## H/4H-SiC(0001) (1 ML, Si on-top sites), band of the antisymmetric Mo-O stretch of O bonded to Mo (one mode per cell) at the reacting site after the step Si-H* + MoO2Cl2 → Si-MoO2Cl* + HCl, cell area 1.0 nm²
r²SCAN+rVV10 results
remark: the product may have lower forms
mean internuclear distance r of the bonds taking part in the stretch: 1.680 Å
axial component of the bond's Cartesian interatomic force constant: 50.2 eV/Å²

## wurtzite GaN, N<sub>i</sub>, charge +1, spin 1, about Cs symmetry, nucleus: N with 4 Ga at 1.90 to 1.96 Å, 2.85 Å from the atom with the most spin, mean of 2 alike
DFT-HSE06 results
smallest-magnitude principal value of the ¹⁴N hyperfine tensor: 2.48 MHz
intermediate-magnitude principal value of the ¹⁴N hyperfine tensor: 2.50 MHz
¹⁴N HFC tensor principal value of greatest magnitude: 5.02 MHz
core spin-polarisation contribution to the ¹⁴N Fermi contact term: -0.69 MHz

## Ru(0001) with one hcp-bound O atom per four top-layer Ru atoms (2×2 periodicity), C atom (bonded to 4 C) of intact adsorbed tBuCOOH, adsorption density 0.99 nm⁻²
r²SCAN+rVV10 results
smallest bonded C–C distance: 1.51 Å
maximum bond distance r<sub>max</sub>(C–C): 1.54 Å
height above the topmost non-hydrogen atom of the adsorbate-free surface: 3.2 Å

## CF on the 2×1 reconstructed Si(100) surface terminated by one H per dimer atom, coverage 0.85 per nm², reacted: its C on 2 Si, inserted into a surface bond, and in the surface 1 Si-Si bond opened
r²SCAN+rVV10 results
remark: not checked against measurements
reactive adsorption energy E<sub>ads</sub> vs. gas-phase adsorbate (more negative = stronger binding): -3.48 eV

## near-interface oxygen vacancy in the a-HfO<sub>2</sub>/a-In<sub>2</sub>O<sub>3</sub> stack with 2 Al substituted for 2 Hf next to the vacancy, in the amorphous HfO<sub>2</sub>, 1.0 Å away from interface 1
TASK results
remark: one site in one model; the same calculation in HSE06 missed its lab check
E(+2/0) − E<sub>V</sub>, with E<sub>V</sub> of amorphous In<sub>2</sub>O<sub>3</sub>: 0.37 eV

## a free-standing (100) film of 6 cation layers cut from monoclinic (P21/c) HfO2, with 1 HF taken up on each face per 27 Å² cell
LDA on r²SCAN+rVV10 geometries results
remark: not checked against measurements
surface energy γ (mean of both faces, relative to the crystal and free HF at 0 K): 0.51 J/m^2
E<sub>form</sub> from bulk monoclinic P21/c and free molecular HF at 0 K: 142.8 meV per cation
total-energy change on adsorption per HF added to the pristine slab (negative if stabilizing): -2.598 eV

## amorphous 1:1:2 indium-gallium-zinc oxide, Zn atom (bonded to 4 O; 3.60 Å from the defect) at an O vacancy holding one H (charge +1; as H on metal; the missing O was bonded to 2 In and 2 Zn; nearest metals In at 1.9 Å, Zn at 2.5 Å, In at 2.6 Å, Zn at 3.0 Å and Zn at 3.4 Å)
DFT-r2SCAN results
remark: not checked against measurements; a learned potential made the glass; without the cell's charged background, about 0.2 eV higher per unit of positive charge; with the core hole its sign may differ
Zn 1s XPS binding energy shift (initial-state approximation) referenced to the mean of all Zn sites in the defect-free film: -0.18 eV
Zn 1s binding energy shift in the initial-state approximation, relative to the same atom without the defect: -0.09 eV

## the aqueous oxidation of the Si-Si bond of Si(SiH3)(NH2)(OH)-SiH3 (a cluster model of silicon with nitrogen) by H2O2, 3 further explicit waters, etchant at 1 mol/L, multistep oxidation
r²SCAN-D4/SMD//B3LYP-D4 results
remark: this method missed its lab check
Gibbs energy of activation at 25 °C taken as the largest increase from the reactants or any preceding minimum: 38.6 kJ/mol
base-10 logarithm of the per-bond Eyring rate in s⁻¹ at 25 °C and an etchant concentration of 1 mol L⁻¹: 6.0

## C-type O<sub>3</sub>Y<sub>2</sub>, V<sub>O</sub>, net magnetization 1 μB (q = +1), 0 μB (q = 0)
HISS + one-dimensional multiphonon theory with HSE06 coupling results
remark: other routes probably dominate; such values missed their lab check badly, and real capture can be far faster
direct multiphonon electron capture cross-section at 300 K, charge state +1: 4.6e-15 cm²

## adsorbed CH<sub>3</sub>Cl on the Ni-terminated (100) surface of δ-Ni<sub>2</sub>Si (axis convention b < a < c)
optB88-vdW//rev-vdW-DF2 results
remark: the same calculation in rev-vdW-DF2 missed its lab check on binding energies
free energy of adsorption with harmonic vibrational contributions at 200 °C and 10 Pa: 0.30 eV
free energy of adsorption with harmonic vibrational contributions at 300 °C and 10 Pa: 0.52 eV
free energy of adsorption with harmonic vibrational contributions at 400 °C and 10 Pa: 0.73 eV

## reaction Rh(cod)(Cp)* → Rh(cod)* + (Cp)* on Rh(111) precovered with 3.8 NH per nm², 1.57 nm² cell, cod: 1,5-cyclooctadiene
optB88-vdW//rev-vdW-DF2 results
remark: the same calculation in rev-vdW-DF2 missed its lab check on clean surfaces' barriers; any barrier to entering the layer is left out; only an estimate, as no saddle converged
transition-state energy referenced to the vapour-phase reactant: -0.18 eV

## reduced-density amorphous InGaZnO<sub>4</sub> (ρ = 5.53 g cm⁻³), O atom (bonded to 2 In and 1 Ga; 3.32 Å from the defect) at an O vacancy holding one H (charge -1; as H on metal; the missing O was bonded to 2 In and 1 Ga; nearest metals Ga at 2.0 Å, In at 2.6 Å, In at 2.9 Å, Ga at 2.9 Å and Zn at 3.3 Å)
DFT-r2SCAN results
remark: such values missed their lab check; a learned potential made the glass; metals trap two of the electrons, and in HSE06 such forms are almost never as stable as charge +1
NQCC C_Q for ¹⁷O: 5.31 MHz
electric-field-gradient (EFG) asymmetry η: 0.48

## a-Al<sub>2</sub>O<sub>3</sub> with a surface OH coverage of 7.2 per nm², reaction C3H9Si* + H2 → C3H10Si + H* at a full inhibitor layer of chlorotrimethylsilane (bound by SiMe3Cl + H* → SiC3H9* + HCl; 2.7 per nm²), 1.11 nm² supercell
r²SCAN+rVV10 results
remark: this method missed its lab check on layers' densities and losses; one patch of a glass that a learned potential made; the slab has a lower form
transition-state energy relative to the adsorbed state: 2.29 eV
energy of the transition state with respect to the separated reactants: 2.22 eV
final-state energy with products adsorbed, relative to reactants at infinite separation: 1.05 eV
ΔE<sub>r</sub> for non-interacting reactants going to non-interacting products: 1.43 eV
gaseous product desorption energy: 0.37 eV

## amorphous AlOF, ligand transfer F* + Hacac → acac* + HF, which hands acac to a top Al atom (originally bonded to 4 F and 2 O), 1.39 nm² surface cell
HSE06-D3(BJ)//r²SCAN+rVV10 results
remark: r2SCAN+rVV10 missed its lab check on barriers; a higher saddle may lie on the way; a lower path may exist; one site of one small amorphous model; the barrier may be largely the molecule's release from another site; the starting site has a lower form
intrinsic barrier from the adsorbed state: 2.07 eV
E<sub>TS</sub> − E<sub>separated</sub> reactants: 0.75 eV

## gaseous SnH3(iPr), name: trihydrido(isopropyl)tin
PBE0-D3(BJ)//ωB97X-D3(BJ) results
remark: not checked against measurements
VIE: 9.34 eV
AIE (cation is a loosely bound fragment complex): 8.22 eV

## wz-AlN with a cation-site Er concentration of 16.7%, relaxed lattice parameters and positions (zero stress), one Al<sub>40</sub>Er<sub>8</sub>N<sub>48</sub> SQS, no configurational averaging
DFT (LDA) results
remark: not checked against measurements
unit-cell dimension a: 3.199 Å
unit-cell parameter c: 5.024 Å